We ran rev-vdW-DF2 on Si2H6 adsorbed on bare θ-TaN(0001), ending in Ta (coverage 1.12 per nm², intact) (remark: partly dissociated, with a bond stretched by over 18%; the surface is metastable, as it has a lower form; at best metastable, as a reacted form is lower in r2SCAN+rVV10) and found that its shortest bond from adsorbate Si to surface Ta is 2.57 Å.
We ran vdW-DF2 on the SiH3(NMe2)/Ta(110) adsorption system with no coadsorbates (adsorbed as the whole molecule, 0.81 per square nanometre) (remark: at best metastable, as a reacted form is lower in r2SCAN+rVV10) and found that its shortest bond from adsorbate Si to surface Ta is 2.69 Å.